Simulation summary

bare TiN(100), reaction [C4H9S]* + Y(MeCp)3 → MeCp* + [C4H9S]Y(MeCp)2 (Y(MeCp)3 = tris(methylcyclopentadienyl)yttrium) at a full inhibitor layer of butanethiol (bound by BuSH → C4H9S* + ½ H2; 5.6 per nm²), less one molecule per cell,, 1.78 nm² cell, gas at 10 Pa | transition-state theory on optB88-vdW//r2SCAN+rVV10 (remark: not checked against measurements; from a constrained structure, not a true saddle; the reference layer relaxed to a lower form; with estimated vibrations) | lg of the reactive collision probability at the surface at 250 °C -41.5
bare W(110), reaction Mo(cht)(CO)3 → Mo(cht)(CO)2* + CO* (Mo(cht)(CO)3 = tricarbonyl(cycloheptatriene)molybdenum) at a full inhibitor layer of 3-hexyne (bound by hexyne → C6H9* + ½ H2; 3.4 per nm²), less one molecule per cell,, 1.48 nm² cell, gas at 10 Pa | transition-state theory on rev-vdW-DF2//r2SCAN+rVV10 (remark: not checked against measurements; from a constrained structure, not a true saddle; the rate leaves out the wait in a deeper state, so may be far too fast; the top may be a constrained point on the way into the layer; with estimated vibrations) | lg of the reactive collision probability at the surface at 250 °C -6.2
amorphous HfO2 with 6.7 OH per nm², reaction O-H* + HfCp2Me2 → O-Hf(C5H5)2Me* + CH4 (HfCp2Me2 = bis(cyclopentadienyl)dimethylhafnium) at a full inhibitor layer of butanethiol (bound by BuSH + OH* → C4H9S* + H2O; 3.3 per nm²), less one molecule per cell,, 1.19 nm² cell, gas at 10 Pa | transition-state theory on optB88-vdW//r2SCAN+rVV10 (remark: not checked against measurements; from a constrained structure, not a true saddle; one patch of a glass that a learned potential made; the top may be a constrained point on the way into the layer; with estimated vibrations) | lg of the reactive collision probability at the surface at 250 °C -1.6